First-principles data

Crystal	Case	Functional	Result
gaseous InH3(NMe3)	-	PBE0-D3(BJ)	In-L bond length (L bound through H) 1.740 Å; In-L bond length (L bound through N) 2.382 Å; IAO partial charge of the central In atom 0.39 e; QTAIM charge on the central In 1.13 e
gaseous InH(NEt2)	name: (diethylamido)hydridoindium	ωB97X-D3(BJ)	indium–hydrogen distance (centre to ligand) 1.764 Å; indium–nitrogen distance 2.037 Å; H–In–N angle 112 degrees
gaseous InH2⁺	singlet, cation of: indium dihydride	ωB97X-D3(BJ)	indium–hydrogen distance (centre to ligand) 1.657 Å; H–In–H interatomic angle 180 degrees
gaseous InH2(tBu)	name: (tert-butyl)dihydridoindium	ωB97X-D3(BJ)	indium–hydrogen distance (centre to ligand) 1.731 Å; indium–carbon distance (centre to ligand) 2.166 Å; smallest ∠(C–In–H) 119 degrees; widest angle at indium between In–C and In–H bonds 121 degrees; H–In–H interatomic angle 119 degrees
gaseous InH2(OH)	-	PBE0-D3(BJ)	In-L bond length (L bound through H) 1.706 Å; In-L bond length (L bound through O) 1.994 Å; IAO partial charge of the central In atom 0.86 e; QTAIM charge on the central In 1.32 e